| Crystal | Space group | Case | Theory | Remark | Result |
|---|---|---|---|---|---|
| tetragonal Sn$_{5}$La$_{8}$Te | I$\bar{4}$, tetragonal | neutral La vacancy (site 1 of 2), supercell size: 28 atoms, reference: pure elements | DFT-r2SCAN | - | formation energy E$_{f}$ 2.1 eV |
| stannite SnCdCu$_{2}$S$_{4}$ | - | - | DFT-HSE06 | - | calculated energy gap between occupied and unoccupied states 1.105 eV |
| tetragonal CuBa$_{2}$O$_{4}$ (001) | I4/mmm, tetragonal | slab thickness = 19.1 Å | DFT-HSE06 | - | calculated band gap 0.0 eV |
| hexagonal Mo$_{2}$NbTiN$_{4}$ | P$\bar{6}$m2, hexagonal | neutral Nb-on-Mo antisite defect, 32-atom supercell | v2-sregTM | - | DOS near E$_{F}$ (about ±0.4 eV) 0.387 states/eV per atom |
| AgCNS | C2/c | B substituting for C, 1 in 8 | optB88-vdW | doubtful: it includes the strain energy of another functional's geometry | substitution energy 0.4 eV |
| monoclinic MnTaTi$_{4}$ | C2/m, monoclinic | - | PET-OMat-S (machine-learned potential) | - | lowest optical-branch frequency at the BZ center (negative for an imaginary mode) 97.04 cm-1 |
| Na2LaSbTe2S2 | P2/m | - | PET-OMAD-S (machine-learned potential) | - | enthalpy of formation -1.0 eV/atom |
| monoclinic Cu$_{4}$Pd | C2/m, monoclinic | - | optPBE-vdW | - | DOS near E$_{F}$ (about ±0.4 eV) 0.318 states/eV per atom |
| cubic Ir$_{4}$YSr | F$\bar{4}$3m, cubic | Sc substitutional on Y, sublattice concentration 1/4 | DFT-HSE06 | - | DOS near E$_{F}$ (about ±0.4 eV) 0.510 states/eV per atom |
| tetragonal NiCoFe$_{3}$ (110) | P4mm, tetragonal | slab thickness = 6.9 Å | vdW-DF-C09 | doubtful: it includes the strain energy of another functional's geometry | surface formation energy 3.2 J m-2 |
| hexagonal Zn$_{6}$Pt$_{3}$Ba$_{2}$ (10$\bar{1}$0) | P$\bar{6}$2m, hexagonal | slab thickness = 6.8 Å | HISS | - | DOS near E$_{F}$ (about ±0.2 eV) 0.341 states/eV per atom |
| Mg3Pt12Bi | P4/mmm | neutral Pt vacancy (site 1 of 5), 32-atom cell | r²SCAN+D3(BJ)+SOC | - | DOS near E$_{F}$ (about ±0.4 eV) 0.660 states/eV per atom |
| orthorhombic InLiK$_{2}$As$_{2}$ (010) | Cmce, orthorhombic | slab thickness = 7.8 Å | DFT-r2SCAN | - | conduction band minimum below the vacuum level 1.1 eV |
| Ga$_{2}$Nb$_{2}$Ti | - | (100) slab, thickness ≈ 14 Å, indices referred to the ordered cell, Al substituted for the outermost Ga | DFT-PBEsol | - | electron work function 4.0 eV |
| cubic Au$_{4}$SrSb | F$\bar{4}$3m, cubic | neutral Sr-on-Sb antisite defect, supercell size: 24 atoms, reference: pure elements | DFT-PBEsol | - | formation energy E$_{f}$ -1.6 eV |
| tetragonal GaB$_{4}$P$_{4}$Sb | I$\bar{4}$, tetragonal | - | DFT-HSE06 | - | calculated band gap 1.7 eV |
| monoclinic Ag$_{2}$Li$_{3}$Lu | C2/m, monoclinic | - | DFT-PBEsol | - | bulk modulus B$_{0}$ 41 GPa |
| trigonal Al$_{2}$Cu$_{2}$Pt (11$\bar{2}$0) | P3m1, trigonal | slab thickness = 8.1 Å | r²SCAN+SOC | doubtful: it includes the strain energy of another functional's geometry | surface formation energy 1.5 J m-2 |
| MgZrPd2 | P4/mmm | - | DFT-PBEsol | - | lowest optical-branch frequency at the BZ center (negative for an imaginary mode) 96.12 cm-1 |
| tetragonal AgNbHf$_{2}$ (110) | P4/mmm, tetragonal | slab thickness = 4.8 Å | DFT-r2SCAN | - | DOS near E$_{F}$ (about ±0.2 eV) 1.343 states/eV per atom |
| orthorhombic Al$_{3}$ZnCu$_{4}$ | Pmma, orthorhombic | neutral Zn-on-Cu antisite defect (site 2 of 2), 32-atom supercell | DFT-PBEsol | - | DOS near E$_{F}$ (about ±0.4 eV) 0.210 states/eV per atom |
| orthorhombic Zn$_{2}$Ir$_{3}$Y$_{3}$Mg | Amm2, orthorhombic | - | PET-MAD-S 1.6 (machine-learned potential) | - | lowest optical-branch frequency at the BZ center (negative for an imaginary mode) 80.99 cm-1 |
| orthorhombic SnPb$_{3}$SSe$_{3}$ | Amm2, orthorhombic | neutral S-on-Sn antisite defect, supercell size: 32 atoms, reference: pure elements | PET-MAD-S 1.6 (machine-learned potential) | - | formation energy E$_{f}$ 2.0 eV |
| rhombohedral InCdAsS (11$\bar{2}$0) | R3m, rhombohedral | slab thickness = 8.5 Å | DFT-HSE06 | - | mean nearest-neighbor separation 2.532 Å; film thickness t from the outermost nuclear positions 7.165 Å; closest atom–atom distance 2.467 Å |